DFT results

reidite (ZrSiO₄) (I4₁/a), (001)-plane biaxial strain: +1% by mBJ → calculated bandgap 5.08 eV [experimental value: unstrained ZrSiO4 (phase not stated): band gap 6.5 eV]
tantalum niobium nitride TaNb₂N₃ (Immm), under 6 GPa by GGA-PBEsol → calculated bandgap 0.00 eV
KCaZrTaO₆ (F-43m), under 2 GPa by GGA-PBE → calculated bandgap 2.78 eV
Pb₂SnS₂Se (Imm2), +2% axial strain in the [100] direction by GGA-PBEsol → calculated bandgap 0.00 eV